r²SCAN with HSE06 band edges predicts that a vacant Mg site in Mg2SiO4 in #36 (position 4a, x/a = 0, y/b = 0.36, z/c = 0.17) has a zero phonon line (electron capture at charge -1) of 4.72 eV, a relaxation energy (electron capture at charge -1) of 1.45 eV, a mean phonon energy (electron capture at charge -1) of 78 meV, a lower bound on the Huang Rhys factor (electron capture at charge -1) of 18.7, a classical barrier to nonradiative capture (electron capture at charge -1) of 1.84 eV and an emission peak if radiative (electron capture at charge -1) of 3.27 eV.